formula & symmetry & system & functional & remark & result \\
\hline
SrH2S2 & P-3m1 & sheet, 4 layers & rVV10 & - & conduction-band effective mass 0.64 m_e \\
CaInBr₃ & - & (010)-oriented slab, about 14 Å thick, with Li for the outermost In & DFT-HSE06 & - & computed bandgap 4.02 eV \\
BaLa2Se3 & P-3m1 & Te substituting for Se (next to 3 Ba and 3 La), 1 in 12 & SevenNet-0 (machine-learned potential) & - & substitution energy E_sub 0.58 eV \\
(112̄0) rhombohedral Ni₂CuAl₄ surface & R3m & 4.1 Å film & DFT-PBEsol & - & vacuum work function 4.36 eV \\
Ca2Ni3CuSi2 & P3m1 & neutral N interstitial, 32-atom cell, from the pure elements & vdW-DF2 & doubtful: it includes the strain energy of another functional's geometry & E_form -0.11 eV \\
Ti2Ta2Ge3Si5 & C2 & neutral Ti vacancy (next to 4 Ge, 6 Si and 4 Ta), 24-atom cell & DFT-r2SCAN & - & DOS within ~0.4 eV of EF 0.288 states/eV per atom \\
L12 Fe₃Pt & Pm3̄m & Fe-site Ge (Ge_Fe), 1 in 24 & DFT-HSE06 & doubtful: the cells may differ in a second way, such as a distortion that only some of them made, so their differences needn't come from the stated change & substitution energy E_sub -1.73 eV \\
Ca4SnP & P4/mmm & (101) surface, 4.1 Å film & r²SCAN+SOC & - & DOS within ~0.2 eV of EF 0.652 states/eV per atom \\
Ti4WIn3 & P4/mmm & neutral W-on-Ti antisite (12-fold site), 32-atom cell & DFT-r2SCAN & - & average outward breathing displacement of the defect's nearest neighbours -0.013 angstrom; largest host-atom relaxation distance 0.157 angstrom \\
CaTlI₃ & - & Tl-site Hg (Hg_Tl) in a sheet, 1 in 6 & DFT-HSE06 & doubtful & E_vac − E_VBM 5.63 eV \\
(100) tetragonal CaGa₂SiN₄ surface & I4̄2m & 12.3 Å film & DFT-r2SCAN & - & surface energy σ 2.37 J/m^2 \\
tetragonal Y₂Pt₉Sb & P4/mmm & Y-site Lu (Lu_Y), 1 in 4 & SevenNet-l3i5 (machine-learned potential) & - & substitution energy E_sub -0.33 eV \\
(101̄0) hexagonal CrRh₅ surface & P6̄2m & 4.0 Å film & DFT-r2SCAN & - & net magnetization 0.30 μB/atom \\
tetragonal Mg₂ScZn & I4/mmm & - & DFT-r2SCAN & - & length of lattice vector a 4.566 angstrom; lattice parameter c 15.50 angstrom \\
K2Sn4Se5S3 & P1 & - & PET-MAD-S 1.6 (machine-learned potential) & - & incompressibility 17 GPa \\
cubic La₅Ru₃Ga₂ & I2₁3 & - & DFT-r2SCAN & - & length of lattice vector a 9.898 angstrom \\
Hf2Ni2Ga & - & (101) film, about 12 Å thick (on the ordered crystal's own axes), with Pt for the outermost Ni & DFT-r2SCAN & - & vacuum work function 3.68 eV \\
LiCaAs & P4/nmm & neutral As-on-Li antisite, 24-atom cell, from the pure elements & DFT (LDA) & doubtful: it includes the strain energy of another functional's geometry & E_form 2.30 eV \\
(010) orthorhombic La₂PdCu surface & Amm2 & 5.9 Å film & DFT-PBEsol & - & computed bandgap 0.00 eV \\
(101) tetragonal silver tetraiodocadmate surface & I4̄2m & 11.3 Å film & DFT-PBEsol & - & surface energy σ 0.11 J/m^2 \\
monoclinic RbGeFBr₂ & P2₁/m & neutral F vacancy (V_F), 40-atom cell & r²SCANh & - & computed maximum bandgap in the neighbourhood of the Fermi energy 2.345 eV; computed occupied-unoccupied gap 2.345 eV; total magnetic moment per cell 1 μB; maximum site-projected spin moment 0.356 μB \\
orthorhombic CaV₂O₅ & Pmmn & vanadium-site Cr (Cr_V), 1 in 8 & AK13 & not the ground state & total magnetic moment per cell 9 μB; maximum site-projected spin moment 2.080 μB \\
(110) cubic TiRuFeAl surface & F4̄3m & 8.4 Å film & DFT-PBEsol & - & surface energy σ 2.60 J/m^2 \\
(110) cubic Nb₃Cr surface & Fm3̄m & 6.7 Å film & r²SCAN+SOC & - & vacuum work function 4.61 eV \\
Sc3Cu4Si4 & C2/m & neutral Cu vacancy, 33-atom cell, from the pure elements & DFT-PBEsol & - & E_form 1.50 eV \\
(010) monoclinic InAl₂N₃ surface & Cc & 9.7 Å film & r²SCAN+D3(BJ) & - & E_vac − E_VBM 5.33 eV \\
monoclinic ordered Cd₀.₆Zn₀.₄Te & Cm & - & DFT-r2SCAN & - & incompressibility 44 GPa \\
monoclinic gallium monotelluride & - & Te-site Sn (Sn_Te) (site 3 of 3), 1 in 18 & MACE-MPA-0+D3(BJ) (machine-learned potential) & - & substitution energy E_sub 1.28 eV \\
phenacite-type trigermanium tetranitride & - & Ge-site Pt (Pt_Ge), 1 in 12 & DFT-HSE06 & - & substitution energy E_sub 5.39 eV \\
monoclinic TaMo₂S₆ & Cm & - & r²SCAN+D3(BJ) & - & formation energy per atom -1.12 eV/atom \\
(010) monoclinic zirconium orthogermanate surface & P2₁/c & 9.3 Å film & MACE-MPA-0 (machine-learned potential) & - & surface energy σ 0.87 J/m^2 \\
Ir2RhCo3 & P3m1 & (11-20) surface, 7.9 Å film & DFT-r2SCAN & - & net magnetization 1.10 μB/atom \\